[ωB97X-D3(BJ)] gaseous ReF3, name: rhenium trifluoride: Hirshfeld charge on the Re atom = 0.51 e, Hirshfeld charge on each F atom = -0.17 e, Hirshfeld spin population on the Re atom = 1.75, Hirshfeld spin population on each F atom = 0.09
[r²SCAN] tetragonal Hf0.5Zr0.5O2 (P42/nmc) whose cation sites are 6.25% Y and 3.12% Ti and whose O sites are 1.56% vacant for charge compensation, stress-free, one quasi-random Zr15Hf14Y2TiO63 cell (remark: not checked against measurements): mean optical permittivity = 4.88
[LAK on r²SCAN geometries] amorphous In-Ga-Zn-O (In:Ga:Zn = 5:1:6), O atom (bonded to 1 In, 1 Ga and 2 Zn; 2.89 Å from the defect) at an O vacancy (charge 0; the missing O was bonded to 1 In, 1 Ga and 2 Zn; nearest metals Ga at 1.5 Å, In at 2.0 Å, Zn at 2.1 Å, Zn at 2.8 Å and Zn at 2.9 Å) (remark: such values missed their lab check; a learned potential made the glass): quadrupole coupling C_Q of ¹⁷O = 3.88 MHz
[HSE06 on r²SCAN+rVV10 geometries] N_O at the 180° domain wall parallel to (100) in the tetragonal phase of PbTiO3, with a and b clamped to SrTiO3, charge -1, defect at (0.5, 0, 0.5) of the non-polar parent's cell, one defect per 65 Å² of wall, wall moving held flat (remark: not checked against measurements; uncorrected for its images' field, which can attract the wall; may not be converged with the cell's length): barrier for the wall to step through the defect (easier direction) = 0.394 eV, barrier for the wall to step through the defect (harder direction) = 0.395 eV, highest overall climb for the wall to pass the defect (easier direction) = 0.453 eV, highest overall climb for the wall to pass the defect (harder direction) = 0.455 eV
[transition-state theory on ωB97M-V//r²SCAN+rVV10] amorphous HfO2 with 6.7 OH/nm², reaction O-[C3H9Si]* + HfCpCl3 → O-Hf(C5H5)Cl2* + [C3H9Si]Cl (HfCpCl3 = trichloro(cyclopentadienyl)hafnium) at a full inhibitor layer of (dimethylamino)trimethylsilane (bound by SiMe3(NMe2) + H* → SiC3H9* + C2H7N; 2.5 per nm²), less one molecule per cell,, 1.19 nm² cell, gas at 10 Pa (remark: not checked against measurements; one patch of a glass that a learned potential made; with estimated vibrations): log10 of the rate constant of the reaction from the adsorbed state in s⁻¹ (250 °C) = -10.1
[LAK with a full core hole on r²SCAN geometries] amorphous InGaZnO4 of low density (5.24 g/cm³), O atom (neighbours Ga at 1.84 Å (which has 4 O), Zn at 1.89 Å (4 O), In at 2.20 Å (5 O)), defect-free, quenched sample 4, 1 eV broadening, energy scale calibrated to ZnO's measured peak (remark: not checked against measurements; a learned potential made the glass): peak cross-section of the O K-edge absorption (1st of 3 peaks) = 0.84 Mb, peak cross-section of the O K-edge absorption (2nd of 3 peaks) = 0.94 Mb, peak cross-section of the O K-edge absorption (3rd of 3 peaks) = 0.52 Mb
[r²SCAN] amorphous Ga-Zn oxide (Ga:Zn = 5:1), O vacancy (charge +1; the missing O was bonded to 2 Ga and 1 Zn; nearest metals Ga at 1.6 Å, Zn at 2.0 Å, Ga at 2.5 Å, Ga at 2.8 Å and Ga at 3.2 Å) (remark: not checked against measurements; a learned potential made the glass; this form is never the stable one in HSE06): standard deviation of the whole ESR pattern from In, Ga and H hyperfine splittings = 117.8 mT, standard deviation of the whole ESR pattern from In, Ga and H hyperfine splittings (without the nucleus that adds most) = 6.8 mT, participation ratio of the spin (as a share of a cell of about 170 atoms) = 0.026
[rev-vdW-DF2] amorphous SiO2 with 4.1 OH/nm², band of the Si-H stretch of SiH2 bonded to I and O (2 modes per cell) at the reacting site after the step O-H* + SiH2I2 → O-SiH2I* + HI, 1.5 nm² cell (remark: such values missed their lab check in r2SCAN+rVV10; one small patch, and a learned potential made the glass; the product may have lower forms): harmonic wavenumber (intensity-weighted mean) = 2197 cm-1
[r²SCAN-D4//PBE0-D3(BJ)] gas-phase reaction Mo(cod)(CO)4 → Mo(cod)(CO)3 + CO, cod: 1,5-cyclooctadiene (remark: this method missed its lab check): bond dissociation enthalpy at 298 K = 159.3 kJ/mol
[r²SCAN] zincblende BN, N_B defect, charge 0 (remark: such values missed their lab check, which had only other elements): initial-state B 1s binding-energy shift from the perfect crystal (mean over 3 atoms 2.3 Å from the defect's centre) = 0.09 eV, initial-state B 1s binding-energy shift from the perfect crystal (mean over 6 atoms 2.6 Å from the defect's centre) = 0.36 eV, initial-state B 1s binding-energy shift from the perfect crystal (mean over 3 atoms 2.9 Å from the defect's centre) = -0.75 eV
[r²SCAN + Boltzmann transport with a constant mean free path] Ni9LaSi2 (No. 141), r2SCAN structure (remark: this method missed its lab check; the bands' parts of the mean Hall coefficient nearly cancel, so unequal scattering could change even its sign; so anisotropic that a polycrystal's value can lie far from the mean): ordinary weak-field Hall coefficient at 295 K (negative if electron-like) (field along a) = 0.980 ×10⁻¹⁰ m³/C, ordinary weak-field Hall coefficient at 295 K (negative if electron-like) (field along c) = -3.19 ×10⁻¹⁰ m³/C, ordinary weak-field Hall coefficient at 295 K (negative if electron-like) (averaged over directions) = -0.409 ×10⁻¹⁰ m³/C
[binary-encounter-Bethe (BEB) theory on Hartree-Fock orbitals with an ωB97M-V threshold] gaseous FeOCl, name: chlorooxoiron (remark: not checked against measurements; its ionization threshold is unsure; Hartree-Fock's electronic state may differ from DFT's; a ground state's spin is unsure): total electron-impact ionization cross section at 100 eV = 7.12 Å², total electron-impact ionization cross section at 200 eV = 6.07 Å², total electron-impact ionization cross section at 500 eV = 3.85 Å², total electron-impact ionization cross section at 1000 eV = 2.42 Å²
[B2GP-PLYP-D3(BJ)//ωB97X-D3(BJ)] gas-phase dissociative electron attachment e⁻ + AlMe(SiMe3) → AlMe + SiMe3⁻ (remark: not checked against measurements): thermochemical threshold energy at 0 K = 0.66 eV
[optB88-vdW//rev-vdW-DF2] surface dissociation step NH3* + * → NH2* + H* on N/Ti-terminated TiN(100) (remark: not checked against measurements): reaction energy (each species adsorbed separately) = 0.64 eV
[r²SCAN+rVV10//rev-vdW-DF2] CpH adsorbed on Si-terminated IrSi(011) (axes b < a < c) (remark: the same calculation in rev-vdW-DF2 missed its lab check on binding energies): harmonic free energy of adsorption at 10 Pa (200 °C) = -0.83 eV, harmonic free energy of adsorption at 10 Pa (300 °C) = -0.54 eV, harmonic free energy of adsorption at 10 Pa (400 °C) = -0.25 eV
[r²SCAN with a full core hole] amorphous In-Ga-Zn-O (In:Ga:Zn = 1:1:4), O atom (neighbours Ga at 1.82 Å (which has 4 O), Zn at 1.94 Å (4 O), Zn at 2.08 Å (5 O)), defect-free, quenched sample 1, 1 eV broadening, energy scale calibrated to ZnO's measured peak (remark: such values missed their lab check; a learned potential made the glass): onset of the O K-edge absorption (where the cross-section reaches 0.25 Mb) = 531.95 eV, centroid of the O K-edge absorption (over 528 to 548 eV) = 538.66 eV, peak energy of the O K-edge absorption (1st of 2 peaks) = 535.4 eV, peak energy of the O K-edge absorption (2nd of 2 peaks) = 542.8 eV
[HSE] near-interface oxygen vacancy in the a-HfO2/a-In2O3 stack with 2 Al substituted for 2 Hf next to the vacancy, 0.0 Å into the amorphous HfO2 from interface 1 (remark: one site in one model; the defect moves or rebonds away from this site): net spin moment (charge state 0) = 0.00 μB
[scalar-relativistic MP2] isolated F⁰–Os⁰ atom pair, lowest electronic state found, relative to the separate atoms (remark: not checked against measurements; lacks spin-orbit coupling, which matters here): interaction energy (1.4 Å apart) = 2.019 eV, interaction energy (1.5 Å apart) = -1.415 eV, interaction energy (1.6 Å apart) = -3.190 eV
[RPBE//rev-vdW-DF2] SiH2F2 on the Si-terminated (111) surface of CoSi2 (remark: the same calculation in rev-vdW-DF2 missed its lab check): adsorption energy (negative if bound) = 0.09 eV, formation energy (against HF(g), SiH4(g) and H2(g)) = -2.13 eV
[harmonic transition-state theory on rev-vdW-DF2] AlH(CH3)Br* → Al(CH3)Br* + H* on the Al-terminated Al3Ti(110) surface (remark: this method missed its lab check on barriers): log10 of the forward rate constant in s⁻¹ (200 °C) = 11.8, log10 of the forward rate constant in s⁻¹ (300 °C) = 12.0, log10 of the forward rate constant in s⁻¹ (400 °C) = 12.2, log10 of the backward rate constant in s⁻¹ (300 °C, per site at unit coverages) = 11.8, log10 of the reaction probability per collision from the gas (300 °C) = 0.0
[PBEsol on rescaled r²SCAN geometries (VASP)] SiC (No. 186), P_Si at the (0001) double Shockley stacking fault (2SSF) of type (6,2), 4H polytype, Zhdanov numbers counted towards the Si face, charge +1, relative to its cubic site in the bulk on the polar fault's lower-energy side (remark: not checked against measurements; uncertain by about 0.01 eV from the potential step across the fault): site energy (0.9 Å from the fault's middle towards the anion face, in cubic stacking) = 0.100 eV, site energy (1.6 Å from the fault's middle towards the cation face, in cubic stacking) = 0.164 eV, site energy (3.5 Å from the fault's middle towards the anion face, in cubic stacking) = 0.038 eV
[a collision-limit estimate on ωB97M-V//PBE0-D3(BJ)] gas-phase reaction GeH2 → GeH + H (remark: not checked against measurements): log10 of an upper bound on the high-pressure rate constant in s⁻¹ (200 °C) = -15.7, log10 of an upper bound on the high-pressure rate constant in s⁻¹ (300 °C) = -10.2, log10 of an upper bound on the high-pressure rate constant in s⁻¹ (400 °C) = -6.3
[rev-vdW-DF2] SiBrCl on a C54 TiSi2(131) surface terminated by both Si and Ti atoms (indexed with a < b < c) (remark: some starts fell apart, so it may be short-lived): shortest bond from adsorbate Cl to surface Ti = 2.48 Å, shortest bond from adsorbate Si to surface Si = 2.33 Å, shortest bond from adsorbate Si to surface Ti = 2.75 Å, shortest bond from adsorbate Br to surface Ti = 2.66 Å, Cl-Si bond length within the adsorbate = 2.33 Å, Si-Br bond length within the adsorbate = 2.50 Å
[HSE06 on r²SCAN geometries] a-InZnO (In:Zn = 1:3), Zn atom (bonded to 4 O; 2.86 Å from the defect) at an O vacancy holding one H (charge -1; as H on metal; the missing O was bonded to 1 In and 3 Zn; nearest metals Zn at 1.9 Å, Zn at 2.0 Å, Zn at 2.1 Å, In at 2.1 Å and Zn at 3.0 Å) (remark: such values missed their lab check; a learned potential made the glass; it may ionize in a larger cell; metals trap two of the electrons, and in HSE06 such forms are almost never as stable as charge +1): quadrupole coupling C_Q of ⁶⁷Zn = 14.6 MHz